Computed values

When a Sn_{Hf}-O_{i} pair in monoclinic HfO2 [P21/c] is calculated with hybrid DFT (HSE06), the pair binding energy for Fermi level at the host's own trapped hole's level (positive if bound) is 0.07 eV, the pair binding energy for EF at midgap (positive if bound) is 0.06 eV and the pair binding energy for neutral pair from neutral constituents (positive if bound) is -0.02 eV.